{"compound": "trigonal ordered Al0.5In0.5GaO3", "space_group": "P-3m1", "system": "-0.5% biaxial strain in the (0001) plane", "method": "GLLB-SC", "effective mass of electrons [m0]": 0.32}
{"compound": "orthorhombic hafnium vanadium oxide HfV3O8", "space_group": "C222", "method": "r²SCAN", "formation energy [eV per atom]": -2.89}
{"compound": "wurtzite AlN", "space_group": "P63mc", "system": "+2.4% uniaxial strain along [11-20]", "method": "HSE06@PBE", "calculated electronic band gap [eV]": 5.20, "lab value": "unstrained AlN (2H, P63mc): band gap 6.2 eV (300 K)"}
{"compound": "trigonal ordered CuIn0.5Ga0.5O2", "space_group": "P-3m1", "method": "GGA-PBEsol", "K0 [GPa]": 146}
{"compound": "orthorhombic ordered Hf0.25Ti0.75O2", "space_group": "C222", "system": "+2.4% uniaxial strain along [010], other dimensions held", "method": "LDA", "remark": "doubtful", "harmonic mean of the directional hole effective masses [m0]": 2.766}
{"compound": "In2GaAlN4", "space_group": "P3m1", "system": "P3m1 order with 30% unlike pairs", "method": "PET-OMAD-S (machine-learned potential)", "V/N [Å^3/atom]": 13.2}
{"compound": "Fe2CoNi", "space_group": "P4/mmm", "method": "LDA", "net magnetization [μB/atom]": 1.16}
{"compound": "face-centered cubic Pt", "method": "r²SCAN", "D(E) averaged from about 0.2 eV below to about 0.2 eV above EF [states/eV per atom]": 1.749, "average Fermi velocity [10⁵ m/s]": 4.361, "Hill shear modulus [GPa]": 51.76, "E_Hill [GPa]": 146.0, "c11 [GPa]": 331.6, "c12 [GPa]": 243.6, "lab value": "shear modulus 64 GPa (approximate, depends on sample preparation), Young's modulus 170 GPa (polycrystal, wire), C11 346.7 GPa (single crystal, 300 K), C12 251 GPa (fcc)"}
{"compound": "rhombohedral aluminum phosphide AlP", "space_group": "R-3m", "method": "GGA-PBE", "calculated density [g/cm³]": 2.239, "⟨dNN⟩ [Å]": 2.321, "lattice constant a [Å]": 3.883, "unit-cell edge length c [Å]": 19.75, "mean distance d_avg of the 4 nearest atoms from the Al site [Å]": 2.455, "lab value": "AlP (F-43m): density 2.42 g/cm³"}
{"compound": "monoclinic titanium niobium vanadium nitride Ti2Nb3VN6", "space_group": "Cm", "system": "-3% biaxial strain in the (001) plane, other dimensions held", "method": "r²SCAN", "D(E) averaged from about 0.4 eV below to about 0.4 eV above EF [states/eV per atom]": 0.412}
{"compound": "D022 NbAl3", "method": "GGA-PBE", "lattice constant a [Å]": 3.852, "unit-cell edge length c [Å]": 8.634, "calculated density [g/cm³]": 4.507, "⟨dNN⟩ [Å]": 2.724, "shortest Al nearest-neighbour distance [Å]": 2.724, "largest Al–ligand distance in the first coordination shell [Å]": 2.893, "lab value": "a = 3.845, c = 8.601 Å (D0_22); NbAl3 (DO22, I4/mmm): density 4.5 g/cm³ (approximate)"}
{"compound": "rhombohedral vanadium niobium tantalum carbide V2Nb3Ta2C7", "space_group": "R3m", "system": "-2% uniaxial strain along [0001]", "method": "r²SCAN", "lattice constant a [Å]": 3.134, "unit-cell edge length c [Å]": 51.83, "calculated density [g/cm³]": 9.339, "⟨dNN⟩ [Å]": 2.173, "shortest Nb nearest-neighbour distance [Å]": 2.194, "largest Nb–ligand distance in the first coordination shell [Å]": 2.247}
{"compound": "trigonal Hg3Zn3S5Se", "space_group": "P3m1", "system": "-1% biaxial strain in the (0001) plane", "method": "MACE-MPA-0+D3(BJ) (machine-learned potential)", "strain energy [meV/atom]": 1.386, "average in-plane stress (tensile positive) [GPa]": -0.979}
{"compound": "monoclinic tantalum molybdenum carbide Ta5MoC6", "space_group": "C2/m", "method": "GGA-PBEsol", "shortest Mo nearest-neighbour distance [Å]": 2.210, "largest Mo–ligand distance in the first coordination shell [Å]": 2.215}
{"compound": "tetragonal CsNaHI", "space_group": "P4mm", "method": "WC", "remark": "doubtful", "harmonic mean of the directional hole effective masses [m0]": 1.701}
{"compound": "SbVSe4", "system": "sheet", "method": "LDA", "D(E) averaged from about 0.2 eV below to about 0.2 eV above EF [states/eV per atom]": 0.489, "highest spin magnetic moment among all atomic sites [μ_B]": 0.000}
{"compound": "orthorhombic ordered Sn0.5Ge0.5", "space_group": "Imm2", "system": "-1% biaxial strain in the (010) plane", "method": "LDA", "remark": "doubtful", "D(E) averaged from about 0.2 eV below to about 0.2 eV above EF [states/eV per atom]": 0.117}
{"compound": "tetragonal ordered Mn3In0.5Ga0.5N", "space_group": "P4/mmm", "system": "-3% biaxial strain in the (001) plane", "method": "GGA-PBEsol", "calculated electronic band gap [eV]": 0.00}
{"compound": "orthorhombic ordered WGe0.5Si0.5O4", "space_group": "Imm2", "method": "r²SCAN", "calculated electronic band gap [eV]": 0.58}
{"compound": "trigonal intermetallic Fe3Co2Mn", "space_group": "P-3m1", "system": "+2% biaxial strain in the (10-10) plane, other dimensions held", "method": "LDA", "D(E) averaged from about 0.2 eV below to about 0.2 eV above EF [states/eV per atom]": 1.065, "spin polarisation of the electronic states near the Fermi level [%]": 28.86, "highest spin magnetic moment among all atomic sites [μ_B]": 2.641}
{"compound": "cubic Be4TeO7", "space_group": "F-43m", "method": "HSE06@PBE", "calculated electronic band gap [eV]": 3.29}
{"compound": "orthorhombic aluminum vanadium selenide AlVSe4", "space_group": "Cmmm", "system": "at 5 GPa", "method": "LDA", "V/N [Å^3/atom]": 19.4}
{"compound": "hexagonal Be", "space_group": "P63/mmc", "method": "r²SCAN+D3(BJ)", "remark": "doubtful: it includes the strain energy of another functional's geometry", "structural energy difference ΔE relative to the bcc phase [meV/atom]": -99.25}
{"compound": "cubic intermetallic PdIn", "space_group": "Pm-3m", "method": "LDA", "D(E) averaged from about 0.2 eV below to about 0.2 eV above EF [states/eV per atom]": 0.350}